Computed values

GGA-PBEsol run on RbCrVCl6, (11-20)-oriented slab, t ≈ 9 Å, outermost Cl atoms replaced with Br finished: VBM depth below vacuum = 4.99 eV
HSE run on orthorhombic Na4TlI5 in Immm, (010) surface, 13.2 Å thick film finished: VBM depth below vacuum = 6.10 eV
r²SCAN run on Ba2SrS3, (100) film, about 11 Å thick ({110} on the underlying cubic axes), with Pb for the outermost Ba finished: VBM depth below vacuum = 4.93 eV
HSE run on rhombohedral CuInS2 (copper indium sulfide) in R3m, (11-20) surface, 5.8 Å thick film finished: VBM depth below vacuum = 5.40 eV [expt.: CuInS2 (I-42d): ionisation energy = 5.05 eV]
DFT-LDA run on AgBi2O3F in P21/m, (010) surface, 3.5 Å film finished: VBM depth below vacuum = 5.37 eV
DFT-LDA run on orthorhombic Bi2O2S (bismuth oxysulfide) in Pnnm, (001) surface, 5.7 Å thick film finished: VBM depth below vacuum = 5.19 eV
HSE run on Ti2O3 (titanium(III) oxide), (11-20)-oriented slab, ~8 Å thick finished: VBM depth below vacuum = 3.92 eV
HSE run on K3Na2I5 in Immm, (010) surface, 10.3 Å film finished: VBM depth below vacuum = 6.38 eV
r²SCAN run on orthorhombic ZnO (zinc oxide) in Pbca, (001) surface, 8.4 Å thick film finished: VBM depth below vacuum = 6.14 eV [expt.: ZnO (P63mc): ionisation energy = 7.82 eV (photothreshold)]
r²SCAN run on tetragonal Rb2NiBr4Cl2 in I4/mmm, (101) surface, 17.3 Å thick film finished: VBM depth below vacuum = 6.10 eV
HISS run on double perovskite Sc2MnNiO6, (010) surface, 5.3 Å thick film (remark: not the ground state) finished: VBM depth below vacuum = 7.55 eV
HSE06+D3(BJ) run on trigonal Ac2SiBr2 in P-3m1, 2D sheet, 1-layer finished: VBM depth below vacuum = 4.93 eV